First-principles data

- orthorhombic ZnGeN2 [#33]: r2SCAN density 6.07 g/cm³, energy above competing phases -229 meV/atom, cohesive energy 4.07 eV/atom
- Hg2GeS4 [#31]: r2SCAN density 5.73 g/cm³, energy above competing phases 13 meV/atom, cohesive energy 2.67 eV/atom
- K5H2 [#166]: r²SCAN+rVV10 density 1.13 g/cm³, energy above competing phases 59 meV/atom, cohesive energy 1.44 eV/atom, states at Fermi level 0.33 per eV per atom
- WLiN2H2 [#156]: vdW-DF3-opt2 density 6.93 g/cm³
- Pd3Na8As [#160]: r2SCAN density 3.00 g/cm³, energy above competing phases 74 meV/atom, cohesive energy 2.16 eV/atom, states at Fermi level 0.66 per eV per atom
- HfC2N4 [#139]: r2SCAN density 5.61 g/cm³, cohesive energy 6.23 eV/atom
- Tl2ICl [#166]: r²SCAN+rVV10 density 6.49 g/cm³, energy above competing phases 32 meV/atom, cohesive energy 2.81 eV/atom
- TaNaKr2F6 [#225]: r²SCAN+rVV10 density 4.58 g/cm³, energy above competing phases 52 meV/atom, cohesive energy 4.24 eV/atom
- Rh2ThB2 [#139]: r2SCAN density 10.44 g/cm³, energy above competing phases 136 meV/atom, cohesive energy 6.54 eV/atom, states at Fermi level 0.30 per eV per atom
- NiLa4N4 [#139]: PBEsol density 7.18 g/cm³, states at Fermi level 0.33 per eV per atom
- Sn2Ir [#139]: r2SCAN density 10.95 g/cm³, cohesive energy 4.69 eV/atom, states at Fermi level 0.435 per eV per atom
- La2ThIn [P4/mmm]: r2SCAN density 8.18 g/cm³, energy above competing phases 83 meV/atom, cohesive energy 4.34 eV/atom, states at Fermi level 1.33 per eV per atom
- BeSr2O3 [#12]: r2SCAN density 4.87 g/cm³, cohesive energy 5.60 eV/atom
- PtSO4 [P42/m]: r2SCAN density 5.87 g/cm³, energy above competing phases -32 meV/atom, cohesive energy 4.32 eV/atom
- Li3H2F [#71]: r²SCAN+rVV10 density 1.45 g/cm³, energy above competing phases 19 meV/atom, cohesive energy 3.10 eV/atom
- Tl6Ba [#166]: r2SCAN density 9.97 g/cm³, energy above competing phases 65 meV/atom, cohesive energy 2.24 eV/atom, states at Fermi level 0.66 per eV per atom
- ZrHg4Cl5 [#38]: r²SCAN+rVV10 density 6.01 g/cm³, energy above competing phases 55 meV/atom, cohesive energy 2.72 eV/atom, states at Fermi level 0.08 per eV per atom
- La2TeI2 [#166]: vdW-DF3-opt2 density 5.79 g/cm³, energy above competing phases 3 meV/atom, states at Fermi level 0.55 per eV per atom
- AgMgInI6 [R3]: r²SCAN+rVV10 density 5.29 g/cm³, energy above competing phases -1 meV/atom, cohesive energy 2.54 eV/atom
- NbO2I [Pnma]: r²SCAN+D4 density 5.34 g/cm³, energy above competing phases -18 meV/atom
- CuY2Si3 [#44]: r2SCAN density 4.82 g/cm³, energy above competing phases 25 meV/atom, cohesive energy 5.13 eV/atom, states at Fermi level 0.33 per eV per atom
- VMo10Rh [Immm], no spin: r2SCAN density 10.07 g/cm³, cohesive energy 5.53 eV/atom, states at Fermi level 0.727 per eV per atom
- VNa3SeS3 [#9]: r²SCAN+rVV10 density 2.76 g/cm³, energy above competing phases 17 meV/atom, cohesive energy 3.72 eV/atom
- (NO2)BrF6 [R-3]: r²SCAN+D4 density 2.99 g/cm³, energy above competing phases 8 meV/atom